Calculated properties

HSE06-D3(BJ)//r2SCAN+rVV10 gives the reaction O-Y(C5H5)2* + H2O → O-Y(C5H5)(OH)* + CpH (co-reactant's ligand exchange; following O-H* + YCp3 → O-Y(C5H5)2* + CpH; the grafted Y is bonded to one O and one OH of the surface) on SiO2(101) (α-cristobalite, 4.9 single silanols/nm²) (1.63 nm² supercell) a vacuum-aligned lowest empty level of the slab after reaction and purge of any gaseous product of -1.69 eV. r2SCAN+rVV10 predicts that the reaction Si-H* + InCp → Si-In* + CpH (ligand exchange on a hydrogen-ended surface) on H-terminated Si(100)-(2×1) with one H per dimer atom (1.18 nm² supercell) (remark: its k-points omit Γ, so the gap may be too wide) has a vacuum-aligned lowest empty level of the slab after reaction and purge of any gaseous product of -3.32 eV. r2SCAN+rVV10 gives the etch step (*Ge)(*Si)SiF2 + HF(g) + H2O(g) → (*Ge)SiF3 + *SiH + H2O(g) (HF breaking the Si-Si back bond, with H2O as the proton's relay; once the site has reacted with 1 HF) on H/Si0.5Ge0.5(100)-(2×1) at a coverage of one H on each dimer atom (at the Si coordinated before reaction to two F (1.60, 1.61 Å), one Si (2.35 Å) and one Ge (2.39 Å), the 2.35 Å bond breaking, 1.22 nm² cell) (remark: its k-points omit Γ, so the gap may be too wide; one random arrangement of the alloy) a vacuum-aligned lowest unoccupied level of the product slab, free of gaseous products of -3.53 eV. HSE06-D3(BJ)//r2SCAN+rVV10 gives the reaction O-H* + O-ZrCl3* → (O)2ZrCl2* + HCl (later ligand exchange; following O-H* + ZrCl4 → O-ZrCl3* + HCl; the grafted Zr is bonded to two O and one OH of the surface) on hydroxylated monoclinic HfO2(-111), with 2.3 terminal OH and 2.3 bridging OH per nm² (1.31 nm² cell) a vacuum-aligned lowest empty level of the slab after reaction and purge of any gaseous product of -3.23 eV.